Computed values

When an O atom (bonded to 1 Ga and 2 Zn; 3.75 Å from the defect) at an O vacancy (charge +2; the missing O was bonded to 1 In, 1 Ga and 1 Zn; nearest metals In at 2.3 Å, Zn at 2.4 Å, Ga at 2.7 Å, Zn at 2.9 Å and Zn at 3.5 Å) in amorphous InGaZnO4 of low density (4.75 g/cm³) is calculated with HSE06 on r2SCAN geometries (remark: such values missed their lab check; a learned potential made the glass; includes a lasting rearrangement of the glass), the quadrupole coupling C_Q of ¹⁷O is 4.86 MHz.